{"formula": "orthorhombic bismuth antimonate", "sg": "Cmmm, No. 65", "case": "+2.4% uniaxial deformation along [001]", "xc": "DFT (PBE)", "a-axis lattice constant [Å]": 7.131, "unit-cell edge length b [Å]": 7.391, "c lattice constant [Å]": 3.389, "theoretical density [g cm⁻³]": 7.340, "avg. NN distance r_NN [Å]": 2.080, "shortest center-to-vertex distance in the Sb coordination polyhedron [Å]": 1.968}
{"formula": "β-gallium nitride", "xc": "vdW-DF-cx", "calculated minimum vertical band gap [eV]": 1.733, "measured": "band gap 3.3 eV (cubic)"}
{"formula": "orthorhombic GeSiO4", "sg": "Imm2, No. 44", "xc": "DFT (PBEsol)", "formation energy [eV atom⁻¹]": -2.13}
{"formula": "cubic LiZn", "sg": "Fd-3m, No. 227", "xc": "r2SCAN meta-GGA", "C44 [GPa]": 50.83, "Poisson's ratio ν_H in the Hill approximation": 0.231, "isotropic aggregate V_P [km s⁻¹]": 4.517, "polycrystalline transverse sound velocity [km s⁻¹]": 2.670, "Debye temperature Θ_D from the average sound velocity [K]": 363.7}
{"formula": "trigonal Pt2NiCu3", "sg": "P-3m1, No. 164", "case": "+2% equibiaxial strain in (0001)", "xc": "MACE-MPA-0 (machine-learned potential)", "V/N [Å³ per atom]": 13.7}
{"formula": "alpha-PbO2-type tin dioxide", "sg": "Pbcn, No. 60", "xc": "rigid-ion Morse (force field)", "remark": "without LO-TO splitting", "highest Γ-point phonon frequency [cm-1]": 824, "measured": "SnO2 (rutile, P42/mnm): highest zone-centre phonon 776 cm⁻¹ (single crystal, B2g, Raman)"}
{"formula": "monoclinic Cu2Ga2SSe3", "sg": "C2, No. 5", "xc": "DFT-LDA", "formation energy [eV atom⁻¹]": -0.54}
{"formula": "monoclinic Mn2AsCl", "sg": "Cm, No. 8", "case": "with the lattice vectors of Mn2PCl", "xc": "DFT (PBEsol)", "D(E) averaged from about 0.4 eV below to about 0.4 eV above E_F [states/eV per atom]": 0.729, "maximum site-projected spin moment [μB]": 3.018}
{"formula": "In3AlGa2P6", "sg": "P31m", "xc": "r2SCAN meta-GGA", "remark": "without LO-TO splitting", "highest Γ-point phonon frequency [cm-1]": 414}
{"formula": "trigonal SnGe5Si2", "sg": "P3m1, No. 156", "case": "-0.5% uniaxial deformation along [0001]", "xc": "PET-OMat-S (machine-learned potential)", "V/N [Å³ per atom]": 24.3}
{"formula": "trigonal Zn2Ga2Se5", "sg": "P-3m1, No. 164", "xc": "PBE+D3", "D(E) averaged from about 0.2 eV below to about 0.2 eV above E_F [states/eV per atom]": 0.256}
{"formula": "thortveitite-type magnesium pyroarsenate", "case": "-3% equibiaxial strain in (010)", "xc": "DFT (PBE)", "elastic strain energy [meV/atom]": 11.33, "average of the two in-plane principal stresses (tension taken as positive) [GPa]": -4.899}